Calculated properties

When a neutral V_{Ge} center (site 15 of 15) in monoclinic Ge15 Si1 in Pm, no. 6 (32-atom cell) is calculated with LDA, the calculated HOMO-LUMO energy gap ΔEHL is 0.000 eV.